DFT results

| Formula | Space group | Case | Method | Remark | Result |
|---|---|---|---|---|---|
| gas-phase NH3 activation by CuI through oxidative addition to yield CuH(NH2)I | - | - | PW6B95-D3(BJ)//ωB97X-D3(BJ) | the same calculation in ωB97M-V missed its lab check on transition metals' reaction enthalpies; a species has a lower, rearranged form; a species is a high-lying triplet, not what would really form | ΔrH(298 K) 211.5 kJ/mol |
| reaction MoH2Cp2(g) + 20 N2O(g) → Mo(s) + 10 CO2(g) + 6 H2(g) + 20 N2(g) | - | - | RPBE//rev-vdW-DF2 | this method missed its lab check, putting depositions too far uphill | ΔE_rxn (electronic) -48.04 eV; reaction free energy at 200 °C with each gas at 1 bar -59.87 eV; reaction free energy at 300 °C with each gas at 1 bar -61.97 eV; reaction free energy at 400 °C with each gas at 1 bar -64.12 eV |
| cubic HfO2 (111) slab model (space group P-43m, 5 cation layers, no substrate) | - | 2 substitutional (NH)_O per 44 Å² of each surface | LDA on r2SCAN+rVV10 geometries | not checked against measurements | total energy of the corresponding bulk phase relative to the bulk m-phase (P21/c) 127.7 meV per cation |
| a-InGaZnO4 (low density, 5.24 g/cc) | - | Zn atom (bonded to 4 O; 2.60 Å from the defect) at interstitial H (charge +1; as a hydroxyl; nearest metals Zn at 2.5 Å, Zn at 2.6 Å, Zn at 2.6 Å, In at 2.7 Å and In at 3.2 Å) | LAK on r2SCAN geometries | such values missed their lab check; a learned potential made the glass; includes a lasting rearrangement of the glass; the sign means little, as η is near 1 | QCC C_Q for Zn-67 -11.8 MHz |
| Mg/O co-substituted wurtzite GaN (2.08% of cation sites Mg, 2.08% of anion sites O) | - | unstressed, disorder represented by a single Ga47MgN47O quasirandom cell | DFT-HSE06 | not checked against measurements | static k value perpendicular to the c-axis at fixed strain 9.24; static dielectric constant along c at fixed strain 10.31 |
| aluminium nitride | P6_3mc, hexagonal | ordered substitutional alloy with B occupying 1/8 of the Al sites, wurtzite, charge-neutral Al7BN8 supercell, space group P3m1, uniaxial tension along [0001], other stress components relaxed | DFT-r2SCAN | past the peak, where the crystal may have given way | transverse strain ε_[2-1-10] under an applied tensile strain of 9.1% -1.4 % |
| atomic O adsorbed on Ru(0001) precovered with 1.3 PhEt per nm² | - | 1.59 nm² cell, PhEt: ethylbenzene | r2SCAN+rVV10//rev-vdW-DF2 | the same calculation in rev-vdW-DF2 missed its lab check on clean surfaces; the clean surface's cell may differ in width | adsorption energy relative to that on the clean surface (positive = destabilized) -0.02 eV |
| amorphous In-Ga-Zn oxide (In:Ga:Zn = 2:2:1) | - | In atom (bonded to 6 O; 2.64 Å from the defect) at interstitial H (charge -1; as H on metal; nearest metals Ga at 1.5 Å, Ga at 2.5 Å, In at 2.6 Å, In at 3.0 Å and In at 3.1 Å) | DFT-r2SCAN | not checked against measurements; a learned potential made the glass; usually not the lowest form at this charge; includes a lasting rearrangement of the glass; without the cell's charged background, about 0.2 eV higher per unit of positive charge; with the core hole its sign may differ | initial-state In 1s core-level shift (CLS) from the mean In binding energy in the defect-free film -0.04 eV; ΔEB(In 1s, initial state) with respect to the same site in the defect-free cell -0.11 eV |
| bcc W(100) with 16.2 O atoms per nm², deposited at random and annealed | - | mean of 2 samples, 161 Å² surface cell | r2SCAN + Boltzmann transport | this method missed its lab check; the bare face reconstructs in this cell | degree of diffuse electron scattering, 1 - p (0 when purely specular) 0.708; dρ/d(1/t) per surface in the thick-film limit 13.77 μΩ cm nm |
| α-quartz silicon(IV) oxide | - | gallium substitutional on silicon paired with a sulfur substitutional on oxygen, net charge -1 e | DFT-r2SCAN | - | net Bader charge of one oxygen atom located 3.9 Å from the centre of the defect -1.64 e; net Bader charge of one oxygen atom located 4.7 Å from the centre of the defect -1.63 e |
| Cl-substituted 2H-MoSe2 (P63/mmc, 2.08% of Se replaced, N_Cl = 6.7×10²⁰ cm⁻³) | - | layered bulk, ordered array of neutral dopants, undoped r2SCAN+rVV10 cell | r2SCAN on r2SCAN+rVV10 geometries | not checked against measurements | Δ_SOC(EF − EC) for the undoped host with rigid bands at the same electron concentration n -0.001 eV |
| amorphous In-Ga-O with In:Ga = 3:1 | - | O atom (neighbours Ga at 1.86 Å (which has 3 O), In at 2.21 Å (6 O), In at 2.27 Å (5 O); 3.04 Å from the defect) at an O vacancy (charge +1; the missing O was bonded to 2 In and 1 Ga; nearest metals Ga at 1.8 Å, In at 2.5 Å, In at 2.6 Å, Ga at 2.9 Å and In at 3.6 Å) | HSE06 on r2SCAN geometries | a learned potential made the glass; it may ionize in a larger cell; this form is never the stable one in HSE06 | s-channel spin population in the atom's projector augmented-wave sphere 0.005 electrons; l = 1 projected spin population in the atom's PAW augmentation sphere 0.056 electrons |
| alpha-aluminum(III) oxide | R-3c, rhombohedral | nitrogen substitutional on oxygen paired with an oxygen monovacancy, net charge +3 e | DFT-r2SCAN | such values missed their lab check | initial-state ΔBE(O 1s) vs. defect-free crystal (single atom at r = 2.0 Å from defect center) 2.67 eV; O 1s binding-energy shift from the defect-free crystal in the initial-state approximation (average of 2 atoms 2.5 Å from the defect center) 1.62 eV; initial-state ΔBE(O 1s) vs. defect-free crystal (single atom at r = 2.7 Å from defect center) 1.41 eV; O 1s binding-energy shift from the defect-free crystal in the initial-state approximation (average of 2 atoms 3.0 Å from the defect center) 1.54 eV; O 1s binding-energy shift from the defect-free crystal in the initial-state approximation (average of 4 atoms 3.5 Å from the defect center) 1.34 eV |
| cobalt metal | P6_3/mmc, hexagonal | Ag_Co at the prismatic ⟨a⟩ edge dislocation, 1/3⟨11-20⟩(1-100) slip system, line direction ξ = [0001], 1 defect per 8.2 Å of line length | RPBE | - | distance between Ag and its closest neighboring atom in the bulk 2.58 Å; q_Löwdin(Ag), bulk 0.34 e; Hirshfeld μ(Ag), bulk site 0.04 Bohr magnetons |
| neutral Na atom interacting with a neutral W atom in vacuum | - | lowest electronic state found, relative to the separated-atom limit | scalar-relativistic Hartree-Fock | not checked against measurements | interaction energy ΔE_int at 0.6 Å 647.5 eV; interaction energy ΔE_int at 0.7 Å 372.0 eV; interaction energy ΔE_int at 0.8 Å 228.0 eV |
| neutral O atom interacting with a neutral Ar atom in vacuum | - | lowest electronic state found, relative to the separated-atom limit | scalar-relativistic Hartree-Fock | not checked against measurements | interaction energy ΔE_int at 1.4 Å 5.742 eV; interaction energy ΔE_int at 1.5 Å 4.869 eV; interaction energy ΔE_int at 1.6 Å 4.361 eV; interaction energy ΔE_int at 1.8 Å 3.030 eV; interaction energy ΔE_int at 2 Å 1.572 eV; interaction energy ΔE_int at 2.2 Å 0.787 eV |
| the reaction SiF3CH3* → CH3* + SiF3* on Si-terminated C49-TiSi2(021) (axes a < c < b) | - | - | rev-vdW-DF2 | not checked against measurements | reaction energy at infinite separation of the adsorbed species -0.56 eV |
| gas-phase reaction GaMe3(PH3) → GaMe3 + PH3 | - | - | ωB97M-V//PBE0-D3(BJ) | this method missed its lab check | bond dissociation energy at 298 K (as an enthalpy) 26.3 kJ/mol; ΔG (298 K, 1 bar) -15 kJ/mol; ΔG (500 K, 1 bar) -43 kJ/mol; ΔG (700 K, 1 bar) -70 kJ/mol |
| gallium monoarsenide | F-43m, cubic | perfect dislocation of pure screw character, Burgers vector 1/2⟨110⟩, line along ⟨110⟩, core structure: shuffle set, in the middle of a six-membered ring, dipole array with cores 20 Å apart | DFT-r2SCAN | the same calculation in HSE06 missed its lab check | energy of the highest occupied state above the bulk valence band maximum, for a bulk band gap of 0.96 eV 0.16 eV; energy of the lowest empty state with respect to the top of the bulk valence band, at a bulk energy gap of 0.96 eV 0.69 eV |
| Ge on B's site beside an adatom of H in free-standing monolayer h-BN | - | - | rev-vdW-DF2 | - | q at EF = E_VBM + Eg/2 0.00 e |
| Ta5Ge3B | P6_3/mcm, hexagonal | r2SCAN-optimized geometry | DFT-HSE06 | - | mean Fermi velocity vF 5.23 ×10⁵ m/s |
| otherwise H-covered Si(001)-2×1 | - | reaction GeCl4(g) → GeCl3* + Cl* (dissociative adsorption) at the two atoms of one dimer (bare Ge and bare Ge), 2.36 nm² cell | RPBE//r2SCAN+rVV10 | r2SCAN+rVV10 missed its lab check on barriers | activation energy from the adsorbed state 0.26 eV; relative energy of the transition state (zero = separated reactants) 0.47 eV; reverse barrier 1.87 eV; overall reaction barrier, maximum energy rise from any state to a subsequent state 0.47 eV |
| [MoO3(C2H4NO2)(C2H5NO2)]⁻(aq) | - | distorted octahedral, singlet, ligand bound by 1 amine N and 2 carboxyl O, protonated at amine N; ligand, in any protonation state: glycinate | B3LYP-D4/C-PCM with no outer waters | - | shortest Mo–O bond distance to the ligand's carboxyl O 2.172 Å; maximum Mo–O(carboxyl) bond distance 2.392 Å; d(Mo–N_amine) 2.320 Å; shortest bond length from Mo to oxo 1.730 Å; longest bond length from Mo to oxo 1.764 Å |
| non-polar orthorhombic (Pbcn) Hf0.5Zr0.5O2 with Lu on 6.25% of the cation sites and Ta on 6.25% of the cation sites | - | stress-free, one quasi-random Hf14Zr14Lu2Ta2O64 cell | DFT-r2SCAN | not checked against measurements | shortest axis of the pseudocubic unit cell 4.944 Å; intermediate pseudocubic lattice parameter 5.231 Å; pseudocubic long-axis length 5.742 Å |